B2GP-PLYP-D3(BJ)//ωB97X-D3(BJ) gives the gas-phase dissociative electron attachment e⁻ + Hf(OMe) → Hf + OCH3⁻ (remark: not checked against measurements; an atom's spin-orbit lowering may be too small) a minimum energy thermochemically required for the reaction at 0 K of 3.80 eV.
r²SCAN-D4//ωB97X-D3(BJ) predicts that the gas-phase ion-pair formation e⁻ + Se2 → Se⁺ + Se⁻ + e⁻ (parent molecule: diselenium) (remark: not checked against measurements) has a minimum energy thermochemically required for the reaction at 0 K of 11.39 eV.
B2GP-PLYP-D3(BJ)//ωB97X-D3(BJ) predicts that the gas-phase dissociative ionization e⁻ + HfCl3(OMe) → HfCl2(OMe) + Cl⁺ + 2 e⁻ (remark: not checked against measurements) has a minimum energy thermochemically required for the reaction at 0 K of 18.21 eV.
r²SCAN-D4//ωB97X-D3(BJ) gives electron-impact ion-pair formation of N⁺ and C⁻ from gas-phase CN (parent molecule: cyano radical) (remark: not checked against measurements) a minimum energy thermochemically required for the reaction at 0 K of 20.89 eV.
B2GP-PLYP-D3(BJ)//ωB97X-D3(BJ) predicts that the gas-phase dissociative ionization e⁻ + AlMe(OH2) → Al(OH2)⁺ + CH3 + 2 e⁻ (remark: not checked against measurements) has a minimum energy thermochemically required for the reaction at 0 K of 7.93 eV.
r²SCAN-D4//ωB97X-D3(BJ) gives ion-pair production in the gas phase (e + IrF2(NH2) → NH2⁺ + IrF2⁻ + e) (remark: not checked against measurements) a minimum energy thermochemically required for the reaction at 0 K of 11.22 eV.
B2GP-PLYP-D3(BJ)//ωB97X-D3(BJ) predicts that the reaction MoO2ClI(g) + e⁻ → MoO2I⁻(g) + Cl(g) (remark: not checked against measurements) has a minimum energy thermochemically required for the reaction at 0 K of 1.94 eV.
CCSD(T)//ωB97X-D3(BJ) gives the gas-phase DEA pathway of BCl2(OH) with BCl2⁻ as the ionic fragment and OH as the neutral fragment (remark: not checked against measurements) a minimum energy thermochemically required for the reaction at 0 K of 4.86 eV.
B2GP-PLYP-D3(BJ)//ωB97X-D3(BJ) gives the gas-phase dissociative electron attachment e⁻ + HfEtCl2 → HfEtCl⁻ + Cl (remark: not checked against measurements) a minimum energy thermochemically required for the reaction at 0 K of 4.45 eV.
ωB97M-V//ωB97X-D3(BJ) gives the gas-phase dissociative electron attachment e⁻ + VMe4 → VMe3 + CH3⁻ (remark: not checked against measurements) a minimum energy thermochemically required for the reaction at 0 K of 2.09 eV.
r²SCAN-D4//ωB97X-D3(BJ) predicts that the gas-phase dissociative electron attachment e⁻ + pyridine → C5H4N⁻ (SMILES [c]1ccncc1) + H (remark: not checked against measurements) has a minimum energy thermochemically required for the reaction at 0 K of 3.31 eV.
r²SCAN-D4//ωB97X-D3(BJ) gives the reaction HfHCl2(g) + e⁻ → HfHCl⁺(g) + Cl(g) + 2e⁻ (remark: not checked against measurements) a minimum energy thermochemically required for the reaction at 0 K of 12.66 eV.
B2GP-PLYP-D3(BJ)//ωB97X-D3(BJ) gives the gas-phase dissociative ionization e⁻ + SiF3I → SiF3⁺ + I + 2 e⁻ (remark: not checked against measurements) a minimum energy thermochemically required for the reaction at 0 K of 12.45 eV.
r²SCAN-D4//ωB97X-D3(BJ) predicts that the gas-phase dissociative electron attachment e⁻ + AlH(iBu) → Al(iBu) + H⁻ (remark: not checked against measurements) has a minimum energy thermochemically required for the reaction at 0 K of 1.61 eV.
PBE0-D3(BJ)//ωB97X-D3(BJ) predicts that the gas-phase dissociative ionization e⁻ + C2H5Br → CH3CHBr⁺ + H + 2 e⁻ (parent molecule: bromoethane) has a minimum energy thermochemically required for the reaction at 0 K of 11.80 eV.
PBE0-D3(BJ)//ωB97X-D3(BJ) predicts that the gas-phase electron-impact dissociative ionization RuCl3(NH2) + e⁻ → Cl⁺ + RuCl2(NH2) + 2e⁻ (remark: not checked against measurements) has a minimum energy thermochemically required for the reaction at 0 K of 15.63 eV.
ωB97M-V//ωB97X-D3(BJ) gives the gas-phase dissociative electron attachment e⁻ + Zr(tBu)Cl3 → ZrCl3⁻ + tBu (remark: not checked against measurements; a ground state's spin is unsure) a minimum energy thermochemically required for the reaction at 0 K of 1.19 eV.
r²SCAN-D4//ωB97X-D3(BJ) predicts that the gas-phase dissociative ionization e⁻ + SiMe2Et → SiMe2⁺ + C2H5 + 2 e⁻ (remark: not checked against measurements) has a minimum energy thermochemically required for the reaction at 0 K of 10.07 eV.
B2GP-PLYP-D3(BJ)//ωB97X-D3(BJ) gives the reaction FeOBr(g) + e⁻ → FeBr⁻(g) + O(g) (remark: not checked against measurements) a minimum energy thermochemically required for the reaction at 0 K of 3.11 eV.
PBE0-D3(BJ)//ωB97X-D3(BJ) gives the gas-phase dissociative ionization e⁻ + GeMe2Cl → GeMeCl⁺ + CH3 + 2 e⁻ (remark: not checked against measurements) a minimum energy thermochemically required for the reaction at 0 K of 10.44 eV.
B2GP-PLYP-D3(BJ)//ωB97X-D3(BJ) predicts that the gas-phase DEA pathway of Si(SiH3)3 with Si(SiH3)2⁻ as the ionic fragment and SiH3 as the neutral fragment (remark: not checked against measurements) has a minimum energy thermochemically required for the reaction at 0 K of 0.72 eV.
r²SCAN-D4//ωB97X-D3(BJ) gives the Si(SiCl3)Cl2 + H⁻ channel of DEA to gaseous Si2HCl5 (parent molecule: pentachlorodisilane) (remark: not checked against measurements) a minimum energy thermochemically required for the reaction at 0 K of 2.85 eV.
PBE0-D3(BJ)//ωB97X-D3(BJ) gives the gas-phase dissociative electron attachment e⁻ + TaCl4(OH) → TaCl4 + OH⁻ (remark: not checked against measurements) a minimum energy thermochemically required for the reaction at 0 K of 2.69 eV.
PBE0-D3(BJ)//ωB97X-D3(BJ) gives the gas-phase dissociative electron attachment e⁻ + SiMe2Ph → SiMe2 + Ph⁻ (remark: not checked against measurements) a minimum energy thermochemically required for the reaction at 0 K of 2.40 eV.
CCSD(T)//ωB97X-D3(BJ) gives the gas-phase DEA pathway of CF3CHF with CF3⁻ as the ionic fragment and CHF as the neutral fragment (parent molecule: 1,2,2,2-tetrafluoroethyl radical) (remark: not checked against measurements) a minimum energy thermochemically required for the reaction at 0 K of 2.06 eV.
CCSD(T)//ωB97X-D3(BJ) predicts that the gas-phase dissociative ionization e⁻ + CH2(SiH3)2 → SiH3CHSiH3 + H⁺ + 2 e⁻ (parent molecule: 1,3-disilapropane) (remark: not checked against measurements) has a minimum energy thermochemically required for the reaction at 0 K of 17.80 eV.
ωB97M-V//ωB97X-D3(BJ) predicts that the gas-phase ion-pair formation e⁻ + SiMe(OSiH3) → Si(OSiH3)⁺ + CH3⁻ + e⁻ (remark: not checked against measurements) has a minimum energy thermochemically required for the reaction at 0 K of 9.23 eV.
ωB97M-V//ωB97X-D3(BJ) predicts that the gas-phase dissociative electron attachment e⁻ + HNEtMe → NEtMe⁻ + H (parent molecule: ethylmethylamine) (remark: not checked against measurements) has a minimum energy thermochemically required for the reaction at 0 K of 3.35 eV.
ωB97M-V//ωB97X-D3(BJ) predicts that the gas-phase dissociative electron attachment e⁻ + CHI → CH + I⁻ (remark: not checked against measurements; a ground state's spin is unsure) has a minimum energy thermochemically required for the reaction at 0 K of -0.31 eV.
CCSD(T)//ωB97X-D3(BJ) gives the reaction GeHCl(g) + e⁻ → GeH⁺(g) + Cl(g) + 2e⁻ (remark: not checked against measurements) a minimum energy thermochemically required for the reaction at 0 K of 11.75 eV.
r²SCAN-D4//ωB97X-D3(BJ) gives the gas-phase ion-pair formation e⁻ + SeMe → Se⁻ + CH3⁺ + e⁻ (remark: not checked against measurements) a minimum energy thermochemically required for the reaction at 0 K of 10.72 eV.
CCSD(T)//ωB97X-D3(BJ) predicts that the NH2⁻ + Bi(NH2)2 fragmentation channel in DEA to gaseous Bi(NH2)3 (remark: not checked against measurements) has a minimum energy thermochemically required for the reaction at 0 K of 1.78 eV.